With r2SCAN meta-GGA, we obtain for the (10-11) surface plane of Ba2Sr6Ca3 [#166] (Sr-terminated, with Ca, Ba, Sr, Sr, Sr, Ca and Sr beneath) a mean in-plane tensile surface stress of 0.1 N/m.
Calculations on the (110) surface plane of rock-salt silver(I) chloride [#225] (AgCl-terminated, with AgCl beneath) with r2SCAN meta-GGA yield a mean in-plane tensile surface stress of -0.2 N/m.
Calculations on the (510) surface plane of TiTa3Nb [#12] (TiTa3Nb-terminated, with TiTa3Nb beneath) with r2SCAN meta-GGA yield a mean in-plane tensile surface stress of 2.0 N/m.
Calculations on the (10-1) surface plane of AgRu(SO4)2 [#12] (O-terminated, with 3 O beneath) with r2SCAN meta-GGA yield a mean in-plane tensile surface stress of 0.9 N/m.
With r2SCAN+rVV10, we obtain for the (201) surface plane of BiSbS3 [#62] (S-terminated, with Bi beneath) a mean in-plane tensile surface stress of 0.1 N/m.
Calculations on the (101) surface plane of DyScSb [#129] (Sb-terminated, with Sc beneath) with r2SCAN+rVV10 yield a mean in-plane tensile surface stress of 1.3 N/m.
Calculations on the (100) surface plane of TbIrSi3 [#107] (TbIrSi3-terminated, with TbIrSi3 beneath) with r2SCAN meta-GGA yield a mean in-plane tensile surface stress of 2.7 N/m.
With r2SCAN meta-GGA, we obtain for the (10-12) surface of TiPtAl [P63/mmc] (ending in PtAl over 2 Ti) a mean in-plane tensile surface stress of 1.8 N/m.
With r2SCAN meta-GGA, we obtain for the (100) surface plane of IrIn3 [#136] (terminated by half a plane of In, with IrIn2 beneath) a mean in-plane tensile surface stress of 1.8 N/m.
With r2SCAN meta-GGA, we obtain for the (10-11) surface plane of Mn3Ir [#194] (terminated by 2 Mn, with MnIr beneath) a mean in-plane tensile surface stress of 1.8 N/m.
With r2SCAN meta-GGA, we obtain for the (101) surface of Nb5Si3 [I4/mcm] (ending in Nb over Si) a mean in-plane tensile surface stress of 1.4 N/m.
Calculations on the (20-1) surface plane of Mg2PdGa2 [#12] (Mg-terminated, with MgGa beneath) with r2SCAN meta-GGA yield a mean in-plane tensile surface stress of 0.9 N/m.
Calculations on the (0001) surface plane of Cs3W2Cl9 [#194] (Cs-terminated, with 3 Cl beneath) with r2SCAN+U+rVV10 yield a mean in-plane tensile surface stress of 0.1 N/m.
Calculations on the (110) surface plane of Ag2Sn3Se4 [#12] (terminated by half a plane of Sn, with Se beneath) with r2SCAN+rVV10 yield a mean in-plane tensile surface stress of 0.0 N/m.
Calculations on the (0001) surface plane of CrTi3S6 [#148] (terminated by half a plane of Cr, with 3 S beneath) with r2SCAN meta-GGA yield a mean in-plane tensile surface stress of -0.5 N/m.
With r2SCAN meta-GGA, we obtain for the (101) surface plane of TmCo2B2C [#139] (terminated by half a plane of Tm, with Co beneath) a mean in-plane tensile surface stress of 0.1 N/m.
Calculations on the (110) surface of BaScO3 [Pm-3m] (ending in half a plane of O over BaScO) with r2SCAN meta-GGA yield a mean in-plane tensile surface stress of -0.1 N/m.
Calculations on the (110) surface of rock-salt LaSb [Fm-3m] (ending in half a plane of LaSb over LaSb) with r2SCAN+rVV10 yield a mean in-plane tensile surface stress of 0.5 N/m.
Calculations on the (110) surface plane of inverse perovskite Tb3InN (terminated by half a plane of Tb, with TbInN beneath) with r2SCAN meta-GGA yield a mean in-plane tensile surface stress of 1.4 N/m.
With r2SCAN+rVV10, we obtain for the (100) surface plane of NaCl-type terbium monoantimonide (TbSb-terminated, with TbSb beneath) a mean in-plane tensile surface stress of 1.1 N/m.
Calculations on the (001) surface plane of CaNiSiN [#129] (CaN-terminated, with Si beneath) with r2SCAN meta-GGA yield a mean in-plane tensile surface stress of 2.2 N/m.
With r2SCAN meta-GGA, we obtain for the (100) surface of RuRhGa2 [Fm-3m] (ending in half a plane of Ga over RuRh) a mean in-plane tensile surface stress of 0.8 N/m.
Calculations on the (10-10) surface plane of 2H-strontium nickelate (Sr-terminated, with O beneath) with r2SCAN+U yield a mean in-plane tensile surface stress of 1.0 N/m.
With r2SCAN+rVV10, we obtain for the (100) surface plane of Bi4Te5Se [#12] (BiTe2-terminated, with Bi beneath) a mean in-plane tensile surface stress of -0.1 N/m.